DFT results

Task: estimate the HSE06 result for Ti substituting for Nb (site 1 of 2) in NbRh [P2/m] (1 in 12) (remark: doubtful: the cell isn't fully relaxed).
Answer: density of states within about 0.4 eV of the Fermi level 0.553 states/eV per atom